An O atom (neighbours Ga at 1.85 Å (which has 3 O), Zn at 1.97 Å (4 O), Zn at 2.02 Å (4 O), Zn at 2.26 Å (5 O); 2.92 Å from the defect) at an O vacancy with one H 3.4 Å away (charge 0; as H on metal; the missing O was bonded to 1 Ga and 3 Zn; the metals nearest to the vacant site are Ga at 1.6 Å, Zn at 1.9 Å, Zn at 2.4 Å, Zn at 2.5 Å and Zn at 3.3 Å) in amorphous Ga-Zn mixed oxide with a molar Ga-to-Zn ratio of 1:5 was studied in LAK on r2SCAN geometries (remark: a learned potential made the glass; the structure isn't a minimum in HSE06; this form is never the stable one in HSE06), where its s-orbital spin population in the atom's PAW sphere equals 0.004 electrons and its spin-up minus spin-down p occupancy of the atom's PAW sphere equals 0.076 electrons.
Within DFT-r2SCAN, H_i in a-In-W-Zn-O (In:W:Zn = 3:1:2) (+1 charge state, OH with O bonded to In (2.13 Å) and Zn×2 (2.14/2.39 Å), d(H···O) = 2.05 Å to the next O) (remark: a learned potential made the glass; this method's wavenumbers just missed their lab check) is found to have a harmonic wavenumber of the O–H stretching mode of 3495 cm⁻¹, a r(O–H) of 0.978 Å and a Bader atomic charge of H of 0.58 e.
the ZrSi2(021) slab with one As atom substituted at the Zr site 1.1 Å below its Si-terminated surface (b > a > c, As off-site after relaxation) was studied in rev-vdW-DF2 (remark: this method missed its lab check on pure metals; metastable, as a structure with a displaced host atom lies lower), where its E_form(As_Zr) with respect to AsH3(g) − 3/2 H2(g) and solid Zr equals 2.46 eV.
CH2CH2NCH2_ads → CH2CHNCH2_ads + H_ads on aluminum-terminated Ni2Al3(10-11) was studied in rev-vdW-DF2, where its TS C···H distance (bond cleavage) equals 1.55 Å, its imaginary frequency of the transition state (magnitude, rigid slab) equals 753 cm⁻¹, its total net Bader charge of the adsorbed species in the TS geometry equals -2.18 e and its ZPE correction to Ea,fwd equals -0.13 eV.
Within RPBE//rev-vdW-DF2, CH2CHCHCCH2 on Al/Cu-terminated η2-CuAl(001) (axis setting b < c < a) (remark: the same calculation in rev-vdW-DF2 missed its lab check) is found to have an adsorption energy E_ads (negative = bound) of -1.39 eV and a formation energy referenced to gas-phase CH4 and H2 of 6.16 eV.
The reaction Si-O + HCl → Si-Cl + H-O of one molecule with one Si-O bond in glassy SiO2 of low density (at one Si–O–Si linkage of 134°, 1.64 Å breaking bond selected for a low-energy final state, target Si bonded to 4 O, leaving O to 2 Si) was studied in PBE0-D3(BJ) on r2SCAN+rVV10 geometries (remark: the same calculation in r2SCAN+rVV10 missed its lab check on reaction energies; the glass is a bond-switching model), where its energy of the product minus that of the free molecule plus the empty glass equals -0.32 eV.
Within binary-encounter-Bethe (BEB) theory on G0W0 levels//ωB97X-D3(BJ), gaseous Pb(OH)3 (name: trihydroxolead) (remark: this method missed its lab check; too low, as an outer core shell is left out) is found to have a peak value of the total electron ionisation cross-section Q_ion of 10.2 Å².
Me-amd adsorbed on Ru(10-15) precovered with 3.0 O per nm² (1.35 nm² cell, Me-amd: N,N'-dimethylacetamidinate) was studied in RPBE//rev-vdW-DF2 (remark: the same calculation in rev-vdW-DF2 missed its lab check on clean surfaces), where its formation energy relative to CH4(g), NH3(g) and H2(g) equals 4.56 eV and its coverage-induced change in adsorption energy from the clean surface (positive if weaker) equals 0.53 eV.
Within DFT-HSE06, the Ca_Hf–Cu_i complex in monoclinic hafnium(IV) oxide (P2_1/c) (charge 0, spin 1/2, about C1 symmetry, nucleus: O with 1 Cu at 1.93 Å and 3 Hf at 2.14 to 2.21 Å, 1.93 Å from the atom with the most spin) is found to have a principal component of A(¹⁷O) with the smallest absolute value of -16.9 MHz, a ¹⁷O principal hyperfine coupling constant (middle by magnitude) of -17.0 MHz, a ¹⁷O principal hyperfine coupling constant (largest in magnitude) of -63.6 MHz and an A_iso^core(¹⁷O) of 12.3 MHz.
An O atom (neighbours Ga at 1.82 Å (which has 4 O), Zn at 1.95 Å (4 O), In at 2.02 Å (6 O), In at 2.61 Å (6 O); 3.82 Å from the defect) at an O vacancy (charge +2; the missing O was bonded to 1 In, 1 Ga and 1 Zn; nearest metals Zn at 2.3 Å, In at 3.3 Å, Ga at 3.3 Å and In at 3.6 Å) in amorphous InGaZnO4 of low density (4.75 g/cm³) (1 eV broadening, energy scale calibrated to ZnO's measured peak) was studied in r2SCAN with a full core hole (remark: such values missed their lab check; a learned potential made the glass), where its leading-edge position of the O K-edge XAS at σ_abs = 0.25 Mb equals 532.06 eV, its normalized first moment of the O K-edge XAS spectrum over 528–548 eV equals 538.73 eV, its E_peak (O K-edge XAS, peak 1 of 4) equals 533.4 eV, its energy of the 2nd of 4 peaks in the O K-edge XANES equals 535.5 eV, its O K-edge XANES peak position (peak 3 of 4) equals 537.6 eV and its E_peak (O K-edge XAS, peak 4 of 4) equals 543.1 eV.
A Ga atom (bonded to 4 O at 1.84 to 1.89 Å) in amorphous 3:2:1 indium-gallium-zinc oxide (defect-free quenched configuration #5) was studied in r2SCAN with semicore states (remark: such values missed their lab check; a learned potential made the glass), where its C_Q (e²qQ/h) of ⁷¹Ga equals 7.9 MHz.
Si on La's site next to a vacancy of O in hexagonal La2O3 (P-3m1) (charge 0, spin 1/2, on the O site with 4 La at a mean 2.39 Å, about Cs symmetry, nucleus: Si with 3 O at 1.71 to 1.74 Å, part of the defect, 3.96 Å from the atom with the most spin) was studied in r2SCAN on HSE06 geometries (remark: this charge is never the stable one), where its N↑ − N↓ in the atom's Voronoi cell equals 0.015 electrons.